CO₂(ads) → CO(ads) + O(ads) on Mo(110) with a preadsorbed CO density of 7.1 nm⁻², cell cross-section 1.12 nm^2 by r²SCAN+rVV10//rev-vdW-DF2 (remark: the same calculation in rev-vdW-DF2 missed its lab check on clean surfaces' barriers; no saddle, as the path falls straight to the products) → Ea along the proposed path (from the adsorbed reactant) 0.13 eV, ΔE from the separately adsorbed products to the top of the proposed path 1.78 eV
the reaction Al(CH3CH(CH2)CH3)3* → Al(CH3CH(CH2)CH3)2* + CH3CH(CH2)CH3* on Al-terminated θ-CuAl2(001) precovered with 1.6 CH3CH(CH2)CH3 per nm², 1.83 nm² cell by RPBE//rev-vdW-DF2 (remark: the layer rearranges into a lower form than its reference; an adsorbed state may be short-lived; it may split as it lands; counts from the reactant's rearranged layer; the top may be too high, as its layer is in a higher form than the reactant's; no saddle, as the path falls straight to the products; the reactant is unbound in this method, so this means little) → Ea along the proposed path (from the adsorbed reactant) 0.42 eV
MoI₄(ads) → MoI₃(ads) + I(ads) on Si-terminated tetragonal MoSi₂(112) by rev-vdW-DF2 (remark: this method missed its lab check; it probably has a faster way to split; no saddle, as the path falls straight to the products; further bonds break past the saddle; the top lies below the separated reactants or products) → Ea along the proposed path (from the adsorbed reactant) -0.02 eV, apparent barrier along the proposed path, referenced to the gas-phase reactant -3.45 eV
surface reaction SiH₂Cl* → SiH₂* + Cl* on the Si-terminated PtSi(011) surface (axes b < a < c) by rev-vdW-DF2 (remark: this method missed its lab check; no saddle, as the path falls straight to the products) → Ea along the proposed path (from the adsorbed reactant) 0.29 eV
the reaction Co(CH2CHCH2)(CO)2* → Co(CO)2* + CH2CHCH2* on Al/Co-terminated CoAl(110) by rev-vdW-DF2 (remark: this method missed its lab check; no saddle was found on the path) → Ea along the proposed path (from the adsorbed reactant) 0.84 eV
reaction Al(acac)(CH3)2* → Al(acac)(CH3)* + CH3* on Al-terminated RuAl(100), acac: acetylacetonate by RPBE//rev-vdW-DF2 (remark: no saddle, as the path falls straight to the products) → Ea along the proposed path (from the adsorbed reactant) 0.52 eV, apparent barrier along the proposed path, referenced to the gas-phase reactant -0.31 eV
Cl ligand detachment on Al-terminated Al₃Ta(110) (Al(CH₃CH(CH₂)CH₃)Cl → Al(CH₃CH(CH₂)CH₃) + Cl, all species adsorbed) by optB88-vdW//rev-vdW-DF2 (remark: the same calculation in rev-vdW-DF2 missed its lab check; no saddle was found on the path; the top lies below the separated reactants or products) → Ea along the proposed path (from the adsorbed reactant) 0.38 eV
Al(CH₃)₂Cl₂* → Al(CH₃)₂Cl* + Cl* step on the Al-terminated γ-TiAl(110) slab by r²SCAN+rVV10//rev-vdW-DF2 (remark: the same calculation in rev-vdW-DF2 missed its lab check; no saddle was found on the path; the slab's lower magnetic state isn't used) → Ea along the proposed path (from the adsorbed reactant) 0.34 eV